First-principles data

B2 ZrCu; PBEsol; density of states within about 0.2 eV of the Fermi level 1.365 states/eV per atom; mean Fermi velocity 2.978 10⁵ m/s